crystal, space group, case, theory, remark, γ_surf [J m⁻²]
hexagonal ScFeGe (20-21), "P-62m, #189", -, DFT-r2SCAN, -, 1.6
Fe4Ni5, P4/mmm, (310) surface, DFT-r2SCAN, -, 2.7
tetragonal ZnZr8N4 (210), "I4/m, #87", -, DFT-r2SCAN, -, 1.9
Cs3CuS2, R-3c, (01-12) surface, r²SCAN+rVV10, perhaps lowered by a distortion, 0.3
LaScPt, P4/nmm, (111) surface, r²SCAN+rVV10, -, 1.3
monoclinic Pb16Zn4Ti3SnNb8O48 (021), "Cm, #8", -, DFT-r2SCAN, perhaps lowered by a distortion, 0.9
orthorhombic AgCdVO4 (110), "Pnma, #62", -, DFT-r2SCAN, -, 0.7
orthorhombic V2IrB2 (031), "Pnnm, #58", -, DFT-r2SCAN, -, 3.0
La10Bi8O27, P1, (001) surface, DFT-r2SCAN, -, 0.3
monoclinic C4P2F12 (10-2), "P2_1/c, #14", alternative termination, r²SCAN+rVV10, -, 0.1
tetragonal LaScAu (103), "P4/nmm, #129", -, r²SCAN+rVV10, -, 1.3
tetragonal Mg2SnSiP4 (110), "I-4, #82", -, r²SCAN+rVV10, -, 1.0
orthorhombic NaGd2CuS4 (011), "Cmcm, #63", -, DFT-r2SCAN, -, 0.7
orthorhombic Ni3Pt (011), "Pmmm, #47", -, DFT-r2SCAN, -, 2.1
orthorhombic SrCa3Pt (130), "Cmmm, #65", -, DFT-r2SCAN, -, 0.5
rhombohedral Nd2Fe4Rh13 (0001), "R3m, #160", -, DFT-r2SCAN, -, 2.0